DFT results

With r2SCAN+rVV10, we obtain for the reaction OH(surface) + HCl(g) → Cl(surface) + H2O(g) on amorphous HfO2 with 6.7 × 10¹⁴ OH cm⁻² originally, after conversion of 0.8 × 10¹⁴ cm⁻² of them to Cl (cell area 1.20 nm²) (remark: not checked against measurements; one patch of a glass that a learned potential made) a coverage-averaged reaction energy, 0 → this coverage of -0.69 eV.

With r2SCAN+rVV10, we obtain for the reaction HCl(g) → Cl(surface) + 1/2 H2(g) on Cl-covered Cu(110) at a coverage of 5.6 Cl atoms/nm², starting from the clean surface (cell area 0.72 nm²) (remark: this method missed its lab check) a coverage-averaged reaction energy, 0 → this coverage of -1.61 eV.

Calculations on the reaction H(g) → H(surface) on initially bare Si(100), with buckled dimers (p(2×2)), after adsorbing 13.5 H per nm² (1.18 nm² cell) with rev-vdW-DF2//r2SCAN+rVV10 (remark: r2SCAN+rVV10 missed its lab check on metals; a rebuilt layer, which a real surface needn't reach) yield a coverage-averaged reaction energy, 0 → this coverage of -2.91 eV.

Calculations on the reaction NH2(surface) + HF(g) → F(surface) + NH3(g) on rearranged form of amorphous Si3N4 with NH2 and NH, after replacing 3.4 NH2 per nm² by F (1.16 nm² cell) with rev-vdW-DF2//r2SCAN+rVV10 (remark: not checked against measurements; its edge-sharing tetrahedra may be unusually reactive; one patch of a glass that a learned potential made) yield a coverage-averaged reaction energy, 0 → this coverage of -0.82 eV and an average reaction energy from 2.6 per nm² to this coverage of -0.55 eV.

Calculations on the reaction HF(g) → HF(surface, split or whole) on hydroxylated anatase TiO2 (001) (4.7 terminal OH nm⁻²) loaded with 3.1 HF nm⁻² (cell area 1.28 nm²) with rev-vdW-DF2//r2SCAN+rVV10 (remark: not checked against measurements) yield a coverage-averaged reaction energy, 0 → this coverage of -1.14 eV and an average reaction energy from 1.6 per nm² to this coverage of -1.21 eV.

With RPBE//r2SCAN+rVV10, we obtain for the reaction HCl(g) → Cl(surface) + 1/2 H2(g) on Cl-covered Al(111) at a coverage of 3.6 Cl atoms/nm², starting from the clean surface (cell area 0.83 nm²) (remark: r2SCAN+rVV10 missed its lab check; a rebuilt layer, which a real surface needn't reach) a coverage-averaged reaction energy, 0 → this coverage of -0.89 eV.

Calculations on the reaction HCl(g) → HCl(surface, split or whole) on Si0.5Ge0.5(100)-(2×1) bearing one H on each dimer atom, following adsorption of 4.9 HCl per square nanometre (cell area 1.23 nm²) with RPBE//r2SCAN+rVV10 (remark: r2SCAN+rVV10 missed its lab check on metals; a rebuilt layer, which a real surface needn't reach; one random arrangement of the alloy) yield a coverage-averaged reaction energy, 0 → this coverage of -0.33 eV and an average reaction energy from 3.3 per nm² to this coverage of -0.26 eV.

With r2SCAN+rVV10, we obtain for the reaction HF(g) → F(surface) + 1/2 H2(g) on Ru(0001) with O preadsorbed in 25% of the hcp hollows (2×2) after an uptake of 11.9 × 10¹⁴ F atoms/cm² (cell area 1.01 nm²) (remark: this method missed its lab check; a rebuilt layer, which a real surface needn't reach) a coverage-averaged reaction energy, 0 → this coverage of 0.00 eV.

With rev-vdW-DF2//r2SCAN+rVV10, we obtain for the reaction OH(surface) + HCl(g) → Cl(surface) + H2O(g) on hydroxylated α-quartz SiO2(0001) (9.7 geminal silanols per nm²) with 3.5 OH per nm² exchanged for Cl (cell area 1.44 nm²) (remark: not checked against measurements) a coverage-averaged reaction energy, 0 → this coverage of 0.45 eV and an average reaction energy from 0.7 per nm² to this coverage of 0.44 eV.

Calculations on the reaction HF(g) → F(surface) + 1/2 H2(g) on single-layer MoS2 with 5.7 adsorbed F atoms per nm² (cell area 1.40 nm²) with r2SCAN+rVV10 (remark: not checked against measurements; a rebuilt layer, which a real surface needn't reach; its electronic state is in doubt) yield a coverage-averaged reaction energy, 0 → this coverage of 0.91 eV.

With HSE06//r2SCAN+rVV10, we obtain for the reaction HCl(g) → HCl(surface, split or whole) on α-Al2O3(0001) (initially bare) at a coverage of 10.2 HCl/nm² (cell area 1.37 nm²) (remark: not checked against measurements; a rebuilt layer, which a real surface needn't reach) a coverage-averaged reaction energy, 0 → this coverage of -1.04 eV and an average reaction energy from 7.3 per nm² to this coverage of -0.25 eV.

Calculations on the reaction 1/2 N2(g) → N(surface) on N-covered Mo(100) at a coverage of 1.3 N atoms/nm², starting from the clean surface (cell area 0.79 nm²) with RPBE//r2SCAN+rVV10 (remark: r2SCAN+rVV10 missed its lab check; r2SCAN+rVV10's magnetism here may be an artefact) yield a coverage-averaged reaction energy, 0 → this coverage of -1.91 eV.